Calculated properties

Calculations on Mg3Hg2STe4 (R3m) with HISS yield a computed E$_{g}$ (direct) of 1.476 eV and a direction-averaged hole mass m$_{h}$ (harmonic mean) of 0.275 m₀.

With HSE06 hybrid DFT, we obtain for AlAs$_{2}$Ga (P3m1) (in the unit cell of GaAlP$_{2}$) a computed E$_{g}$ (direct) of 2.021 eV and a direction-averaged hole mass m$_{h}$ (harmonic mean) of 0.269 m₀.

Calculations on AuH$_{2}$RbS$_{2}$ (Pm) with rSCAN yield a computed E$_{g}$ (direct) of 1.456 eV.

With CAM-B3LYP, we obtain for Br$_{2}$ISi (C2/m) (in the unit cell of GeIBr$_{2}$) a computed E$_{g}$ (direct) of 7.558 eV.

With PBEsol0, we obtain for As$_{4}$In$_{5}$P (Imm2) (remark: doubtful: the k-mesh, or the interpolation on it, may be too coarse) a computed E$_{g}$ (direct) of 0.949 eV.

With HSE06+D3(BJ), we obtain for C$_{7}$H$_{9}$NO$_{2}$S (P1) ((100) in-plane biaxial strain of +1.5%) a computed E$_{g}$ (direct) of 5.152 eV.

Calculations on MgCd2ZnO4 (Pmm2) with HLE16 yield a computed E$_{g}$ (direct) of 0.428 eV.

Calculations on In$_{2}$O$_{7}$Ti$_{2}$ (C2/m) ((001) biaxial strain, ε$_{∥}$ = +2%, ε$_{⊥}$ = 0) with HSE06 hybrid DFT yield a computed E$_{g}$ (direct) of 4.569 eV and a half-trace of the in-plane stress tensor (compression negative) of 6.385 GPa.

Calculations on CdS$_{6}$Zn$_{5}$ (R3) (+4.5% uniaxial deformation along [11$\bar{2}$0]) with HSE06 hybrid DFT yield a computed E$_{g}$ (direct) of 2.907 eV, a ΔE vs. the undeformed cell of 10.48 meV atom⁻¹ and a uniaxial stress σ (positive in tension) of 3.786 GPa.

With MN12-SX, we obtain for GePdS$_{2}$Se (C2/m) a computed E$_{g}$ (direct) of 1.966 eV.

Calculations on GaInSSe (Pmn2$_{1}$) ((001) in-plane biaxial strain of -1%) with GGA-PBEsol (remark: doubtful: it relaxed to a cell whose proportions differ from the given one's by over 8%) yield a computed E$_{g}$ (direct) of 1.318 eV.

Calculations on CdPb$_{3}$Se$_{2}$Te$_{2}$ (R$\bar{3}$m) ((11$\bar{2}$0) biaxial strain, ε$_{∥}$ = +1.5%, ε$_{⊥}$ = 0) with rSCAN yield a computed E$_{g}$ (direct) of 1.074 eV.

With GLLB-SC, we obtain for As$_{3}$Be$_{2}$GePSn (P1) (pressure: 1 GPa) a computed E$_{g}$ (direct) of 1.448 eV.

Calculations on GeO$_{6}$Sn$_{3}$Zn$_{2}$ (Cm) with GGA-PBEsol yield a computed E$_{g}$ (direct) of 1.391 eV.

Calculations on Zn2AlNSe2 (#36) with RS-DDH yield a computed E$_{g}$ (direct) of 2.864 eV.

Calculations on In$_{4}$SnTe$_{4}$ (Pa$\bar{3}$) with r2SCAN+D3(BJ)-ATM yield a computed E$_{g}$ (direct) of 1.086 eV.

With HSE06+D3(BJ), we obtain for C6H4ClP3 (P-1) a computed E$_{g}$ (direct) of 1.299 eV.

Calculations on AgSc4AlSe8 (P-42m) (+2.4% uniaxial strain along [100]) with DD-r2SCANH yield a computed E$_{g}$ (direct) of 2.921 eV.

Calculations on Ge$_{2}$O$_{6}$SnZr (Pm) with DFT-LDA yield a computed E$_{g}$ (direct) of 2.594 eV.

Calculations on BeSe$_{2}$Te$_{2}$Zn$_{3}$ (Pmm2) with GGA-PBEsol yield a computed E$_{g}$ (direct) of 1.356 eV.

With GGA-PBEsol, we obtain for Ge$_{3}$S$_{2}$SeSnTe (Cm) (pressure: 0.5 GPa) (remark: doubtful: the gap is so narrow that the bands may be crossed or inverted) a computed E$_{g}$ (direct) of 0.180 eV.

With GW (G₀W₀@r2SCAN), we obtain for SZn (P3m1) ((10$\bar{1}$0) in-plane biaxial strain of +1%) a computed E$_{g}$ (direct) of 3.490 eV. Experimentally, unstrained SZn (zinc-blende, F-43m) has a band gap of 3.67 eV (298 K, direct, optical absorption).

Calculations on HfN$_{8}$Si$_{5}$ (I$\bar{4}$) ((001) in-plane biaxial strain of +1%) with evGW0@r2SCAN yield a computed E$_{g}$ (direct) of 5.136 eV.

Calculations on C2H3N (Cmc21) (at 3 GPa) with r2SCANh yield a computed E$_{g}$ (direct) of 7.642 eV.